Compound; Space group; Method; Result
Na2BeTiO4; Pc, #7; DFT (r2SCAN); "density 2.91 g/cm³; energy above competing phases 53 meV/atom; cohesive energy 5.44 eV/atom"
ullmannite-type IrSbSe; -; DFT (r2SCAN); net magnetic moment 0.0 μB per atom
PdSb5; P-3m1; DFT (LDA); formation energy -0.1 eV per atom
Sr3Al2Si2; Immm; DFT (r2SCAN); phonon-limited resistivity at 300 K along the best direction 32.46 μΩ cm
Lu2Mo3O12; Pbcn; hybrid DFT (HSE06); calculated band gap 5.5 eV
NaZn2ScS4; P3m1; Boltzmann equation in r²SCAN; mean lattice thermal conductivity at 300 K by the Boltzmann equation in r2SCAN 5.72 W/(m K)
Li2MnWO6; R3, #146; r²SCAN+U; "density 6.13 g/cm³; energy above competing phases 46 meV/atom"
BeW2O7; Pnn2, #34; at 0 K, r²SCAN; "largest clamped Pockels coefficient r 16.09 pm/V; clamped n³r in the best direction 142.7 pm/V; largest clamped n³r over the permittivity along the field 12.69 pm/V"